Computed values

Compound & System & Theory & D(E) averaged from about 0.2 eV below to about 0.2 eV above EF [states/eV per atom] & Average vF [10⁵ m/s] & Strain energy [meV/atom] & Mean in-plane normal stress in the tension-positive convention [GPa] \\
\hline
fluorite-type lutetium dihydride & +0.75% (110) biaxial strain & LDA & 0.195 & 7.069 & 0.734 & 1.637 \\